Computed values

We ran r2SCAN+rVV10 on In2Se (space group P-3m1) and found that its shortest In–Se distance is 2.93 Å.
When Ba4AuSb2 (space group R-3m) is calculated with r2SCAN+rVV10, the shortest Ba–Au distance is 3.46 Å and the shortest Ba–Sb distance is 3.49 Å.
We ran r2SCAN+rVV10 on ZnTe (space group Pmmn) and found that its shortest Zn–Te distance is 2.60 Å.
We ran r2SCAN+U on YNi3Co4O12 (space group Im-3) and found that its shortest Ni–O distance is 1.86 Å, its shortest Co–O distance is 1.90 Å and its shortest Y–O distance is 2.51 Å.
We ran r²SCAN on Y4Ni3Ga (space group Pmm2) and found that its nearest-neighbour spacing d(Ni–Ni) is 2.54 Å, its shortest Ni–Ga distance is 2.58 Å and its shortest Y–Ni distance is 2.80 Å.
When SrCaCuGeSi2 (space group Fmmm) is calculated with r²SCAN, the shortest Cu–Si distance is 2.30 Å, the shortest Cu–Ge distance is 2.35 Å, the shortest Ca–Ge distance is 3.25 Å and the shortest Sr–Cu distance is 3.26 Å.
When Sr3Ir2O7 (space group P2/c) is calculated with r²SCAN, the shortest Ir–O distance is 1.99 Å and the shortest Sr–O distance is 2.40 Å.
When Ca2RhIr4B4 (space group Fmmm) is calculated with r²SCAN, the shortest Ir–B distance is 2.11 Å, the shortest Rh–B distance is 2.16 Å and the shortest Ca–B distance is 3.02 Å.